First-principles data

Cu4SnGeS2Te4 (Pmm2), 1 + 1 superlattice by PET-OMat-S (machine-learned potential) => bulk modulus B 52 GPa
Pt-Cu-Ag compound Pt2Cu3Ag3 (R-3m), 1:1 superlattice by EAM (force field) => bulk modulus B 140 GPa
TaFe2Ni2Zn (Imm2), 1 + 1 superlattice by MACE-MPA-0 (machine-learned potential) => bulk modulus B 190 GPa
Ba2FeRuO6 (barium iron ruthenium oxide) (Fm-3m) by PET-OMat-S (machine-learned potential) => bulk modulus B 143 GPa
Hf4Cr2ZnCd (Pmmm), 1 + 1 superlattice by MACE-MPA-0 (machine-learned potential) => bulk modulus B 109 GPa
Zr-Ta-V compound ZrTaV4 (Pmma), 2:2 superlattice by r²SCAN (remark: doubtful: this method may have relaxed the cell to another structure than the given one) => bulk modulus B 166 GPa
LiTlBr2Cl2 (Cm), 1:1 superlattice by r2SCAN+D3(BJ) => bulk modulus B 18 GPa
Ag-Pt-Cu compound AgPtCu2 (P2/c), 2:2 superlattice by EAM (force field) => bulk modulus B 129 GPa
Pt-Al-In compound PtAlIn (P4/mmm), 2:2 superlattice by r²SCAN => bulk modulus B 123 GPa
Ta2Cu3Ni3 (P-6m2) by MACE-MPA-0 (machine-learned potential) => bulk modulus B 171 GPa
ordered CaPd2Sn0.5Ge0.5Si (P4mm), 1:1 superlattice by MACE-MPA-0 (machine-learned potential) => bulk modulus B 83 GPa
Ba2Sr3Pd (Immm) by MACE-MPA-0 (machine-learned potential) => bulk modulus B 14 GPa
KTiO3 (potassium titanium oxide) (C2/m) by GGA-PBEsol => bulk modulus B 111 GPa
ordered Cd0.5Hg0.5Te (P3m1), 3:3 superlattice by GGA-PBEsol => bulk modulus B 41 GPa
ordered SrYAgSe0.5S0.5Te2 (Amm2) by MACE-MPA-0 (machine-learned potential) => bulk modulus B 37 GPa
Mn-Ni compound Mn3Ni (P-6m2) by MEAM (force field) => bulk modulus B 147 GPa
FePdNi2 (P4/mmm) by MACE-MPA-0 (machine-learned potential) => bulk modulus B 186 GPa
Ta5V5Ru2 (Pmma), 2 + 2 superlattice by GGA-PBEsol => bulk modulus B 225 GPa
ordered NiZr0.5Ti0.5 (C2/m), 2:2 superlattice by PET-OMat-S (machine-learned potential) => bulk modulus B 141 GPa
Ti-Ag-Au compound Ti2AgAu (P2/m), 2:2 superlattice by EAM (force field) => bulk modulus B 120 GPa
Hg4SrBi2 (R-3m) by PET-OMAD-S (machine-learned potential) => bulk modulus B 38 GPa
Li-Ir-Sn compound LiIr2Sn2 (Pmmn) by MACE-MPA-0 (machine-learned potential) => bulk modulus B 110 GPa
NaLaNiCuAs2 (P3m1), 1:1 superlattice by HSE => bulk modulus B 54 GPa
BaSrO2 (P-6m2), 3 + 3 superlattice by GGA-PBEsol => bulk modulus B 82 GPa